DFT results

At the r2SCAN, at 300 K with vibrations level, BCTi₂ [P3̄m1] shows an equilibrium volume at 300 K (r2SCAN + phonons) of 10.80 Å3/atom.
At the r2SCAN+rVV10 level, Na₂TiS₃ (sodium titanium sulfide) [C2/m] shows a theoretical Kane energy E_P of the lowest direct interband transition of 0.00 eV and a theoretical energy of the absorption threshold above the fundamental gap of 0.23 eV.
According to DFT (r2SCAN), As₄CuInSi₂ [I4̄] has a ρ of 4.98 g/cc, an energy relative to competing phases of -4 meV/atom and an E_coh of 3.57 eV/atom.
At the DFT (r2SCAN) level, BaSiF6 [R-3m] shows an isochoric thermal pressure coefficient γ_V at 300 K from r²SCAN of 3.37 MPa/K.
At the hybrid DFT (HSE06) level, KLiBeF₄ (potassium lithium beryllium fluoride) [P6₃] shows a theoretical E_g of 9.29 eV.
According to PBEsol with the coupling to phonons, AsSeTi₂ [P6̄m2] has a linear specific heat coefficient of 9.40 mJ/(mol K²).
At the r2SCAN+rVV10 level, Tl₂CaSe₂ (thallium calcium selenide) [R3̄m] shows a mean in-plane effective mass of holes m_h* of 0.47 m₀.
At the r2SCAN+rVV10 level, AuBSe₂ [Ibam] shows a formation enthalpy of -0.12 eV/atom.